First-principles data

Zn2As3I (space group C2/c) / PBE / mean distance between the zinc site and the 2 closest atoms: 2.525 Å